{"compound": "clean NiSi(010) (Pnma setting, b the shortest axis)", "method": "RPBE ΔSCF on r2SCAN+rVV10 geometries", "remark": "its lab check passed, but had no case like this; the thin slab distorts; the surface is metastable, as it has a lower form; its calibration, in a metal, may not carry over", "Ni 2p3/2 core-level binding energy of interior atoms in the bulk, relative to E_F and calibrated against one experimental line [eV]": 853.68}